We ran r2SCAN on the (010) facet of Al2Mn3Si3 (space group P-1, #2) (Si-terminated, with MnAl2 beneath) and found that its surface relaxation Δz of the outer Si atoms (relative to the slab center, outward positive) is -0.13 Å. We ran r²SCAN+rVV10 on the (0001) surface of YI3 (space group R-3) (ending in 3 I over 2 Y) and found that its surface relaxation Δz of the outer I atoms (relative to the slab center, outward positive) is 0.00 Å.